First-principles data

chromium oxide trifluoride (CrOF₃) in P4₁, neutral missing F atom (v(F)) (site 2 of 3), 40 atoms per supercell
functional: rVV10
net spin moment of the cell: 9.001 μB
largest spin moment on one atom: 1.934 μB